## ordered W0.5Mo0.5Te0.5Se1.5, freestanding sheet
GGA-PBE results
remark: doubtful: it includes the strain energy of another functional's geometry
energy of formation: -0.48 eV per atom

## rhombohedral TiNbCN (space group R3m), Zr_Ti defect, 1 of 7 replaced
GGA-PBE results
substitution energy: 0.16 eV

## rhombohedral Mg2GeHfO6 (space group R3), Vac_Ge[0] defect, 40 atoms per supercell, pure elements as reference
GGA-PBEsol results
defect formation energy: 10.93 eV

## rhombohedral ordered Sn0.5Ge0.5 (space group R-3m)
GGA-PBEsol results
volume: 28.8 Å³ per atom

## hexagonal WS2 (space group P63/mmc), H_i[0] defect, 24-site supercell, μ_S at the S-rich limit
SevenNet-l3i5+D3(BJ) (machine-learned potential) results
defect formation energy: 2.66 eV

## monoclinic PtNiGeSi(010) surface (space group P21/m), d_slab = 3.5 Å
r²SCAN results
mean distance to the nearest neighbour: 2.272 Å
distance between the film's outermost nuclei: 3.151 Å
shortest distance between two atoms: 2.193 Å

## orthorhombic VTiSi2 (space group Cmmm), Hf_V defect, 1 of 8 replaced
optB88-vdW results
remark: doubtful: it includes the strain energy of another functional's geometry
substitution energy: -0.21 eV

## MgBi, (11-20) film, about 9 Å thick
r2SCAN+D3(BJ) results
density of states within about 0.2 eV of the Fermi level: 0.318 states/eV per atom

## tetragonal Li4RhH4 (space group I4/m), Vac_Rh[0] defect, 36 atoms per supercell, pure elements as reference
PET-OMat-S (machine-learned potential) results
defect formation energy: 1.51 eV

## tetragonal LaCu2Sn2 (space group P4/nmm), Sb_Sn defect (5-fold site), doped with 25% antimony
r²SCAN results
lattice constant a: 4.492 Å
lattice constant c: 10.65 Å
mean distance from the doped site to its 5 nearest neighbours: 2.617 Å
change in volume per atom: 0.058 %

## kesterite-type Cu2ZnSnS4, Sb_Sn defect, 1 of 4 replaced
GGA-PBEsol results
substitution energy: 1.23 eV

## Ge4H, freestanding sheet, H → F in the outermost H layer
GGA-PBE results
mean distance to the nearest neighbour: 2.196 Å
height between the outermost atoms: 14.17 Å
distance from a replaced site to the nearest atom of the rest of the film: 1.765 Å

## tetragonal CsTlClI(110) surface (space group P4mm), d_slab = 7.0 Å
GGA-PBEsol results
ionization potential: 4.95 eV

## hexagonal Si2CGe(10-10) surface (space group P63mc), d_slab = 11.8 Å
GGA-PBEsol results
surface energy: 0.40 J/m²

## orthorhombic ordered LuAl0.5Ga0.5B4 (space group Amm2)
SevenNet-l3i5 (machine-learned potential) results
volume: 10.0 Å³ per atom

## rutile-type CaBr2(001) surface, d_slab = 11.0 Å
SCAN results
electron affinity: 1.76 eV

## InGaAsSb (space group R3m), (11-20) surface, 4.3 Å film
r²SCAN results
electron affinity: 3.64 eV

## orthorhombic CaZrSi2 (space group Amm2)
GGA-PBE results
energy of formation: -0.58 eV per atom

## orthorhombic ordered Hf0.5Ti0.5Si (space group Pmc21), vanadium replacing Ti, 1 of 8 replaced
GGA-PBE results
lattice constant a: 3.713 Å
lattice constant b: 5.136 Å
lattice constant c: 6.732 Å
mean distance from the doped site to its 7 nearest neighbours: 2.666 Å
change in volume per atom: -0.626 %

## monoclinic BiSb3Te6 (space group Pm), freestanding sheet, 2-layer
PET-OMat-S+D3(BJ) (machine-learned potential) results
cleavage energy: 0.39 J/m²

## TaNbW2Se6S2 (space group Pm)
r2SCAN+rVV10 results
remark: doubtful: it includes the strain energy of another functional's geometry
energy of mixing from TaNbW2Se8 and TaNbW2S8 in the Pmm2 structure: 0.939 meV/atom

## W3GeSi5 (space group Cm), Ga substituting for Si (site 5 of 5), 1 in 15
GGA-PBE results
substitution energy: 0.41 eV

## 1T-SnS2, freestanding sheet, 3-layer
LDA (VWN) results
calculated band gap: 1.31 eV
measured: SnS2 (P-3m1): band gap = 2.27 eV (monolayer)

## rhombohedral ordered Si2.5Ge0.5N4 (space group R-3m)
LDA results
calculated band gap: 2.28 eV

## tetragonal LaRu2As2 (space group I4/mmm), Vac_La[0] defect, 25 atoms per supercell, pure elements as reference
GGA-PBEsol results
defect formation energy: 3.62 eV

## tetragonal Mg2Ag (space group I4/mmm), In_Mg defect, 1 of 18 replaced
PET-MAD-S 1.6 (machine-learned potential) results
substitution energy: -0.10 eV

## orthorhombic RuB2(100) surface (space group Pmmn), d_slab = 8.5 Å
GGA-PBEsol results
surface energy: 2.90 J/m²

## orthorhombic ordered Mg0.2Zn0.8O (space group Imm2)
GGA-PBEsol results
energy of formation: -1.70 eV per atom

## orthorhombic PtNiAlAs (space group Pmn21)
GGA-PBE results
energy of formation: -0.50 eV per atom

## cubic ordered Mg0.75Zn0.25O (space group Pm-3m), N_O defect (next to 6 Mg), 1 of 16 replaced
GGA-PBEsol results
remark: doubtful: it includes the strain energy of another functional's geometry
substitution energy: 5.99 eV

## hexagonal ordered InTe0.5Se0.5 (space group P63mc)
LDA results
remark: doubtful: the gap is so narrow that the bands may be crossed or inverted
calculated smallest direct gap: 0.115 eV

## rhombohedral Ni4AgCuSn2 (space group R-3m)
GGA-PBEsol results
density of states within about 0.4 eV of the Fermi level: 0.518 states/eV per atom